DFT results

formula; symmetry; case; functional; result
VMoSi; No. 189; (101̄0) facet, d_slab = 5.7 Å; DFT-r2SCAN; DOS near E_F (about ±0.2 eV) 0.825 states/eV per atom
CoFe; -; (110) surface slab, ≈8 Å thick, Fe → Pt substitution at the outermost Fe sites; DFT-r2SCAN; "DOS near E_F (about ±0.2 eV) 0.688 states/eV per atom; spin polarization P close to the Fermi level -63.14 %; highest spin moment of any atom 2.952 μB"
Ta₂VRu₅; No. 55; (100) facet, d_slab = 5.3 Å; DFT-PBEsol; DOS near E_F (about ±0.2 eV) 0.818 states/eV per atom
K₂IrBr₆; No. 12; (001) facet, d_slab = 5.9 Å; DFT-PBEsol; "DOS near E_F (about ±0.2 eV) 0.726 states/eV per atom; spin polarization P close to the Fermi level -70.09 %; highest spin moment of any atom 0.546 μB"